First-principles data

According to DFT (PBEsol), In2ZnAg4(100) (space group C2/m, No. 12) (slab thickness = 11.6 Å) (remark: doubtful) has a density of electronic states g(E) within roughly 0.2 eV on either side of the Fermi level of 0.396 states/eV per atom.
According to HISS, Ga2ZnPt2(100) (space group P4/mbm, No. 127) (slab thickness = 6.9 Å) has a density of electronic states g(E) within roughly 0.2 eV on either side of the Fermi level of 0.229 states/eV per atom.
According to r2SCAN meta-GGA, a film with its surfaces parallel to the (001) planes of In2Se (diindium selenide) (approx. thickness 9 Å, Ag instead of the outermost In) has a density of electronic states g(E) within roughly 0.2 eV on either side of the Fermi level of 0.379 states/eV per atom.
At the r2SCAN+SOC level, the (100) surface of La3Cu2Zn7 (space group C2/m) (13.2 Å film) shows a density of electronic states g(E) within roughly 0.2 eV on either side of the Fermi level of 0.582 states/eV per atom.
According to DFT-LDA, Al12Cr(001) (space group Im-3, No. 204) (slab thickness = 7.5 Å) has a density of electronic states g(E) within roughly 0.2 eV on either side of the Fermi level of 0.468 states/eV per atom and a maximum local spin moment of 0.917 μB.
At the HSE06 hybrid DFT level, the (010) surface of BaPd2Ga (space group Pmmn) (13.9 Å film) shows a density of electronic states g(E) within roughly 0.2 eV on either side of the Fermi level of 0.391 states/eV per atom.
At the HSE06 hybrid DFT level, Sn3InLa3(100) (space group C2/m, No. 12) (slab thickness = 11.4 Å) shows a density of electronic states g(E) within roughly 0.2 eV on either side of the Fermi level of 0.586 states/eV per atom.
According to HISS, a film with its surfaces parallel to the (001) planes of SnZrMg (roughly 8 angstroms thick, using the ordered phase's crystallographic axes, outermost tin atoms replaced by lead) has a density of electronic states g(E) within roughly 0.2 eV on either side of the Fermi level of 0.380 states/eV per atom.
At the DFT (PBEsol) level, a (0001) film of MgFe6Ge4 (about 13 Å thick (on the ordered crystal's own axes), with Pb for the outermost Ge) shows a density of electronic states g(E) within roughly 0.2 eV on either side of the Fermi level of 0.912 states/eV per atom, a spin polarization near EF of -52.58 % and a maximum local spin moment of 1.978 μB.
According to r2SCAN meta-GGA, Au4RhSc5(110) (space group P4/mmm, No. 123) (slab thickness = 9.4 Å) (remark: doubtful) has a density of electronic states g(E) within roughly 0.2 eV on either side of the Fermi level of 0.714 states/eV per atom.
At the DFT (PBEsol) level, the (0001) surface plane of Co (cobalt metal) (space group P6/mmm, No. 191) (slab thickness = 8.8 Å) shows a density of electronic states g(E) within roughly 0.2 eV on either side of the Fermi level of 1.082 states/eV per atom, a spin polarization near EF of -72.05 %, a maximum local spin moment of 1.718 μB and an orbital moment m_orb of the most strongly magnetic element of 0.064 μB.
At the DFT-LDA level, Al2GaNi4Y(11-20) (space group R-3m, No. 166) (slab thickness = 6.0 Å) shows a density of electronic states g(E) within roughly 0.2 eV on either side of the Fermi level of 0.645 states/eV per atom.
According to DFT (PBEsol), GaPdMg(10-10) (space group P-62m, No. 189) (slab thickness = 8.5 Å) has a density of electronic states g(E) within roughly 0.2 eV on either side of the Fermi level of 0.407 states/eV per atom.
At the HISS+SOC level, a film with its surfaces parallel to the (001) planes of NbScGe (roughly 7 angstroms thick, using the ordered phase's crystallographic axes, outermost scandium atoms replaced by lanthanum) shows a density of electronic states g(E) within roughly 0.2 eV on either side of the Fermi level of 0.790 states/eV per atom.
According to DFT-LDA, Al2Ag2Y (space group P4/nmm, No. 129) has a density of electronic states g(E) within roughly 0.2 eV on either side of the Fermi level of 0.533 states/eV per atom.
At the HSE03 level, TaHfVC3(110) (space group I4mm, No. 107) (slab thickness = 6.6 Å) shows a density of electronic states g(E) within roughly 0.2 eV on either side of the Fermi level of 0.258 states/eV per atom.
At the BLYP level, Rh5Mg4Ge (space group P4/mmm, No. 123) shows a density of electronic states g(E) within roughly 0.2 eV on either side of the Fermi level of 0.423 states/eV per atom.
According to HISS+SOC, AlLaSi2(11-20) (space group P-3m1, No. 164) (slab thickness = 8.3 Å) has a density of electronic states g(E) within roughly 0.2 eV on either side of the Fermi level of 0.290 states/eV per atom.
According to HSE06 hybrid DFT, NiIr4W5(110) (space group P4/mmm, No. 123) (slab thickness = 3.9 Å) (remark: doubtful) has a density of electronic states g(E) within roughly 0.2 eV on either side of the Fermi level of 0.609 states/eV per atom.
According to HSE06 hybrid DFT, MoNb4(110) (space group I4/m, No. 87) (slab thickness = 15.4 Å) has a density of electronic states g(E) within roughly 0.2 eV on either side of the Fermi level of 0.857 states/eV per atom.
According to DFT-LDA, Zn4Cu2Mg(101) (space group I4/mmm, No. 139) (slab thickness = 7.7 Å) has a density of electronic states g(E) within roughly 0.2 eV on either side of the Fermi level of 0.370 states/eV per atom.
At the TM level, a 2D sheet of CoMnS2 (space group P-4m2, No. 115) (layer count 2) shows a density of electronic states g(E) within roughly 0.2 eV on either side of the Fermi level of 0.654 states/eV per atom.
At the DFT-LDA level, CuTiHf(110) (space group P4/nmm, No. 129) (slab thickness = 10.8 Å) shows a density of electronic states g(E) within roughly 0.2 eV on either side of the Fermi level of 1.130 states/eV per atom.
According to DFT (PBEsol), RhRu3(100) (space group Imm2, No. 44) (slab thickness = 8.1 Å) has a density of electronic states g(E) within roughly 0.2 eV on either side of the Fermi level of 1.525 states/eV per atom.
According to HSE06 hybrid DFT, the (010) surface of Pt5Al (space group Cmmm) (11.7 Å film) (remark: doubtful) has a density of electronic states g(E) within roughly 0.2 eV on either side of the Fermi level of 0.495 states/eV per atom.
At the DFT (PBEsol) level, B2 ZnSc(110) (slab thickness = 11.7 Å) shows a density of electronic states g(E) within roughly 0.2 eV on either side of the Fermi level of 1.035 states/eV per atom.
At the DFT (PBEsol) level, AgCo2Ir(11-20) (space group R-3m, No. 166) (slab thickness = 5.3 Å) shows a density of electronic states g(E) within roughly 0.2 eV on either side of the Fermi level of 1.066 states/eV per atom, a spin polarization near EF of -33.55 % and a maximum local spin moment of 1.886 μB.
According to r2SCAN meta-GGA, AgScAs2 (space group P4/nmm, No. 129) has a density of electronic states g(E) within roughly 0.2 eV on either side of the Fermi level of 0.285 states/eV per atom.
According to HSE12s, the (110) surface of Nb8Ir (space group I4/mmm) (13.7 Å film) has a density of electronic states g(E) within roughly 0.2 eV on either side of the Fermi level of 0.763 states/eV per atom.
According to HSE06 hybrid DFT, ordered Ta3W0.5Mo0.5 (space group I4/mmm, No. 139) has a density of electronic states g(E) within roughly 0.2 eV on either side of the Fermi level of 0.908 states/eV per atom.
At the r2SCAN meta-GGA level, AgAu3Sr2(010) (space group Cm, No. 8) (slab thickness = 7.1 Å) shows a density of electronic states g(E) within roughly 0.2 eV on either side of the Fermi level of 0.378 states/eV per atom.
At the HSE06 hybrid DFT level, Cu2Si(10-10) (space group P-62m, No. 189) (slab thickness = 15.9 Å) shows a density of electronic states g(E) within roughly 0.2 eV on either side of the Fermi level of 0.255 states/eV per atom.